Q: What does PBE0-D3(BJ) on r²SCAN+rVV10 geometries give for the reaction Si-CH3 + HCl → Si-Cl + CH4 of one molecule with one Si-CH3 bond in OSG (SiCOH) with one methyl group per three Si atoms (modeled as Si₃₀C₁₀O₅₅H₃₀) (single site chosen for a low-energy product: bond length 1.84 Å, Si under attack with 3 O and 1 C neighbors, departing C with 3 H and 1 Si neighbors and angles to the bond of 111°, 111° and 111°) (remark: not checked against measurements; the glass is a bond-switching model)?
A: The energy of the molecule beside the bond before it reacts (relative to the free gas and the empty glass) is -0.42 eV.